DFT results

YScZr2P4 in P2/m
functional: r2SCAN
resistivity times mean free path along worst axis: 15.6 ×10⁻¹⁶ Ω m²

orthorhombic Ni₂Cu₃Al in Cmmm
functional: r2SCAN
resistivity times mean free path along worst axis: 15.2 ×10⁻¹⁶ Ω m²

Y2IrCu in P21/m
functional: r2SCAN
resistivity times mean free path along worst axis: 24.6 ×10⁻¹⁶ Ω m²

La3MgC4 in C2/m
functional: r2SCAN
resistivity times mean free path along worst axis: 23.1 ×10⁻¹⁶ Ω m²

tetragonal SrPtAgGa₂ in P4/nmm
functional: r2SCAN
resistivity times mean free path along worst axis: 24.2 ×10⁻¹⁶ Ω m²

Ba8Ag2Ge in Cm
functional: r2SCAN
resistivity times mean free path along worst axis: 113 ×10⁻¹⁶ Ω m²
spin polarisation of current: -1 %

hexagonal Sc₂BiSb in P6₃/mmc
functional: r2SCAN+rVV10
resistivity times mean free path along worst axis: 63.7 ×10⁻¹⁶ Ω m²

monoclinic Sr₃Mg₇Ga₄ in C2/m
functional: r2SCAN
resistivity times mean free path along worst axis: 27.5 ×10⁻¹⁶ Ω m²

tetragonal Ba₂MgAg₃In₄ in P-4m2
functional: r2SCAN
resistivity times mean free path along worst axis: 27.2 ×10⁻¹⁶ Ω m²

orthorhombic V₁₂WSn₃ in Pmmm
functional: r2SCAN
resistivity times mean free path along worst axis: 22.7 ×10⁻¹⁶ Ω m²

CaIn8Bi6 in R-3
functional: r2SCAN+rVV10
resistivity times mean free path along worst axis: 41.2 ×10⁻¹⁶ Ω m²

Sr2ZnSn2 in C2/m
functional: r2SCAN
resistivity times mean free path along worst axis: 232 ×10⁻¹⁶ Ω m²

hexagonal Ag₅Zn in P-62m
functional: r2SCAN
resistivity times mean free path along worst axis: 10.2 ×10⁻¹⁶ Ω m²

hexagonal Ta₄SnC₂As in P-6m2
functional: r2SCAN
resistivity times mean free path along worst axis: 23.2 ×10⁻¹⁶ Ω m²

Hf2ZrNi3PdAs4 in Pm
functional: r2SCAN
resistivity times mean free path along worst axis: 216 ×10⁻¹⁶ Ω m²

trigonal Y₃Pd₂Zn in P-3m1
functional: r2SCAN
resistivity times mean free path along worst axis: 17.8 ×10⁻¹⁶ Ω m²

orthorhombic Ba₃Sr₂Mg₃ in Immm
functional: r2SCAN
resistivity times mean free path along worst axis: 64.7 ×10⁻¹⁶ Ω m²
spin polarisation of current: 7 %

tetragonal FeNi₂ZnC in P4/mmm
functional: r2SCAN
resistivity times mean free path along worst axis: 29.5 ×10⁻¹⁶ Ω m²

CaLa2Ni4In2 in C2/m
functional: r2SCAN
resistivity times mean free path along worst axis: 27.9 ×10⁻¹⁶ Ω m²

monoclinic La₂Fe₂Si₂N in C2/m
functional: r2SCAN
resistivity times mean free path along worst axis: 55.4 ×10⁻¹⁶ Ω m²

LaPd2Au in Pmma
functional: r2SCAN
resistivity times mean free path along worst axis: 27.9 ×10⁻¹⁶ Ω m²

Th2Au3Ga in Pmm2
functional: r2SCAN
resistivity times mean free path along worst axis: 29.0 ×10⁻¹⁶ Ω m²
spin polarisation of current: -9 %

monoclinic IrZnSn₄ in C2/m
functional: r2SCAN
resistivity times mean free path along worst axis: 35.6 ×10⁻¹⁶ Ω m²

orthorhombic Y₃Pd₂Zn₉ in Immm
functional: r2SCAN
resistivity times mean free path along worst axis: 30.3 ×10⁻¹⁶ Ω m²